Computed values

near-interface V_Ge for HfO2/SiO2 on Si0.75Ge0.25(001) with the in-plane lattice constant of Si, 1.7 Å into the Si0.75Ge0.25 from interface 4, the lower (001) face of Si0.75Ge0.25 against SiO2, at a site bonded to 4 Si by TASK (remark: one site in one model; one charge is only metastable; the defect moves or rebonds away from this site; includes a wider rearrangement of the stack; the same calculation in HSE06 missed its lab check) => Et − Ev (+1/0), Si0.75Ge0.25 -1.42 eV, Et − Ev (0/-2), Si0.75Ge0.25 1.08 eV, Et − Ev (-1/-2), Si0.75Ge0.25 0.91 eV
V_Ge center in the near-interface region of SiO2-on-Si0.75Ge0.25(001) with Si0.75Ge0.25 strained in plane to Si, 4.7 Å into the Si0.75Ge0.25 from interface 2, at a site bonded to 1 Ge + 3 Si by hybrid DFT (HSE06) (remark: one site in one model; one charge is only metastable; this method missed its lab check) => Et − Ev (+2/+1), Si0.75Ge0.25 -0.40 eV, CTL (+2/+1) depth below the Si0.75Ge0.25 CBM 1.31 eV, (+2/+1) charge transition level above the a-SiO2 VBM 4.01 eV, thermodynamic transition level (+2/+1), energy below the conduction band minimum of amorphous SiO2 3.46 eV
Si vacancy near the interface of coherently strained Si0.75Ge0.25 on a Si(001) substrate, 3.4 Å into the Si0.75Ge0.25 from interface 1 by hybrid DFT (HSE06) (remark: one site in one model; a metastable level; a nearby site is lower; a lower state of another sort isn't counted; this method missed its lab check) => Et − Ev (0/-1), Si0.75Ge0.25 0.62 eV, Et − Ev (-1/-2), Si0.75Ge0.25 0.16 eV